With ωB97M-V/C-PCM//B3LYP-D4 with no outer waters, we obtain for the aqueous-phase ligand exchange between [Pt(OH)4(H2O)2] and C2H4O2 yielding [Pt(C2H3O2)(OH)3(H2O)2] + H2O (ligand, in any protonation state: acetate) (remark: not checked against measurements, and ωB97M-V/SMD's mean absolute error on binding constants is 9.3 log units) a log K at 25 °C of 7.3.

With PBE0-D3(BJ)/SMD//B3LYP-D4 with no outer waters, we obtain for the complexation of aqueous Zr(OH)4(H2O)2 by C6H5NO2 to form Zr(C6H4NO2)(OH)3(H2O) plus 2 H2O (ligand, in any protonation state: picolinate) (remark: not checked against measurements, and ωB97M-V/SMD's mean absolute error on binding constants is 9.3 log units) a log K at 25 °C of 9.6.

With PBE0-D3(BJ)/SMD//B3LYP-D4 with no outer waters, we obtain for the complexation of aqueous Zr(OH)4(H2O)2 by C5H2F6O2 to form Zr(C5HF6O2)(OH)3(H2O) plus 2 H2O (ligand, in any protonation state: hexafluoroacetylacetonate) (remark: not checked against measurements, and ωB97M-V/SMD's mean absolute error on binding constants is 9.3 log units) a log K at 25 °C of 11.0.

Calculations on the equilibrium [MoO(OH)4]⁻ + HF ⇌ [MoOF(OH)3(H2O)]⁻ in aqueous solution with PBE0-D3(BJ)/SMD//B3LYP-D4 with no outer waters (remark: not checked against measurements, and ωB97M-V/SMD's mean absolute error on binding constants is 9.3 log units) yield a log K at 25 °C of 4.4.

Calculations on the aqueous equilibrium [MoO(OH)3(H2O)] + C6H8O7 ⇌ [MoO(C6H5O7)(H2O)2] + 2 H2O (ligand, in any protonation state: citrate) with r2SCAN-D4/SMD//B3LYP-D4 with no outer waters (remark: not checked against measurements, and ωB97M-V/SMD's mean absolute error on binding constants is 9.3 log units) yield a log K at 25 °C of 5.4.

With ωB97M-V/SMD//B3LYP-D4 with 12 explicit outer waters plus a DLPNO-CCSD(T) correction found without them, we obtain for the aqueous-phase ligand exchange between [ReO3(OH)(H2O)] and C4H6O6 yielding [ReO3(C4H5O6)(H2O)] + H2O (ligand, in any protonation state: L-tartrate) (remark: not checked against measurements, and ωB97M-V/SMD's mean absolute error on binding constants is 2.5 log units; a species may have a lower form) a log K at 25 °C of 5.4.

Calculations on the complexation of aqueous Sn(C6H4O2)(OH)2(H2O)2 by C6H6O2 to form Sn(C6H4O2)2(H2O)2 plus 2 H2O (ligand, in any protonation state: catecholate) with ωB97M-V/C-PCM//B3LYP-D4 with no outer waters (remark: not checked against measurements, and ωB97M-V/SMD's mean absolute error on binding constants is 9.3 log units) yield a log K at 25 °C of 0.8.

With r2SCAN-D4/SMD//B3LYP-D4 with 12 explicit outer waters, we obtain for the complexation of aqueous TaO(OH)3(H2O)2 by C6H9NO6 to form Ta(C6H6NO6)(OH)2(H2O) plus 3 H2O (ligand, in any protonation state: nitrilotriacetate) (remark: not checked against measurements, and ωB97M-V/SMD's mean absolute error on binding constants is 2.5 log units; a structure keeps a stray imaginary mode) a log K at 25 °C of 9.5.

Calculations on the displacement of 6 H2O from [Hf(OH)2(H2O)6]²⁺(aq) by C10H16N2O8(aq) to form [Hf(C10H14N2O8)(H2O)2]²⁺(aq) (ligand, in any protonation state: ethylenediaminetetraacetate) with ωB97M-V/SMD//B3LYP-D4 with no outer waters (remark: not checked against measurements, and ωB97M-V/SMD's mean absolute error on binding constants is 9.3 log units) yield a log K at 25 °C of 22.3 and a standard Gibbs energy of reaction (ΔrG°) at 25 °C of -127.1 kJ mol⁻¹.

With LC-ωPBE-D3(BJ)/SMD//B3LYP-D4 with no outer waters, we obtain for the aqueous equilibrium [HfF3(OH)(H2O)2] + HF + H2O ⇌ [HfF4(H2O)4] (remark: not checked against measurements, and ωB97M-V/SMD's mean absolute error on binding constants is 9.3 log units) a log K at 25 °C of 3.5.

Calculations on the complexation of aqueous TaO(OH)3(H2O)2 by C6H15NO3 to form Ta(C6H12NO3)(OH)2 plus 4 H2O (ligand, in any protonation state: triethanolamine) with PBE0-D3(BJ)/SMD//B3LYP-D4 with 12 explicit outer waters (remark: not checked against measurements, and ωB97M-V/SMD's mean absolute error on binding constants is 2.5 log units) yield a log K at 25 °C of 11.0.

Calculations on the aqueous-phase ligand exchange between [As(H3SiO4)(OH)2] and H4SiO4 yielding [As(H3SiO4)2(OH)] + H2O (ligand, in any protonation state: silicate) with r2SCAN-D4/SMD//B3LYP-D4 with 12 explicit outer waters (remark: not checked against measurements, and ωB97M-V/SMD's mean absolute error on binding constants is 2.5 log units) yield a log K at 25 °C of -3.6.